Computed values

HSE12s gives ZrSc3Co8Al4 (Pm-3m) (remark: doubtful: the reference from which the result counts may be unsound) a mixing energy relative to ZrCo2Al and ScCo2Al in the Pm-3m structure of -400.6 meV/atom.